BNH2 [P3m1, No. 156] was studied in r2SCAN+D4, where its net magnetization equals 0.00 μ_B/atom.
Within DFT-r2SCAN, Nb3N5 [Cmcm, No. 63] is found to have a net magnetization of 0.00 μ_B/atom.
YPaAl2C3 [P2/m, No. 10] was studied in DFT-r2SCAN, where its net magnetization equals 0.00 μ_B/atom.
Within DFT-r2SCAN, Ac2IrHg [Fm-3m] is found to have a net magnetization of 0.00 μ_B/atom.
Within r2SCAN+rVV10, Ca4PtN3 [Amm2, No. 38] is found to have a net magnetization of 0.00 μ_B/atom.
Within DFT-r2SCAN, Li2Sc3O5 [C2/m, No. 12] is found to have a net magnetization of 0.00 μ_B/atom.
HfTa10O25 [P-4m2, No. 115] was studied in DFT-r2SCAN (remark: the magnetic order is undecided), where its net magnetization equals 0.08 μ_B/atom.
Na4TiO(PO4)2 [Aem2, No. 39] was studied in DFT-r2SCAN, where its net magnetization equals 0.00 μ_B/atom.
Within DFT-r2SCAN, NbRuAs [P6_3mc, No. 186] is found to have a net magnetization of 0.00 μ_B/atom.
Ba2Mg3MnSb4 [P3m1] was studied in r2SCAN+rVV10, where its net magnetization equals 0.00 μ_B/atom.
Within DFT (LDA), ZrRuRhCu [F-43m] is found to have a net magnetization of 0.00 μ_B/atom.
CaCuAl [P-6m2, No. 187] was studied in DFT-r2SCAN, where its net magnetization equals 0.00 μ_B/atom.
Within r2SCAN+rVV10, cobalt ditelluride [P-3m1, No. 164] is found to have a net magnetization of 0.00 μ_B/atom.
MgCuSn [P4_2/mmc, No. 131] was studied in DFT-r2SCAN, where its net magnetization equals 0.00 μ_B/atom.
Within DFT-r2SCAN, Li2Rh2PdZn [P-6m2, No. 187] is found to have a net magnetization of 0.00 μ_B/atom.
BaAg2Te2 [P-3m1, No. 164] was studied in r2SCAN+rVV10, where its net magnetization equals 0.00 μ_B/atom.